ordered Cs0.5K0.25Rb0.25CaSb in I4mm (under uniaxial strain of -0.5% in the [100] direction) was studied in GGA-PBEsol, where its volume equals 40.3 A^3/atom.
Within r²SCAN+D3(BJ), Ba2CuZn in R3m is found to have a near-Fermi-level density of states (DOS, window half-width ≈ 0.2 eV) of 0.861 states/eV per atom, a mean Fermi speed of 3.797 10⁵ m/s, a GH of 5.15 GPa, an aggregate Young's modulus Y (VRH) of 13.91 GPa, a c11 of 29.66 GPa and a c12 of 16.54 GPa.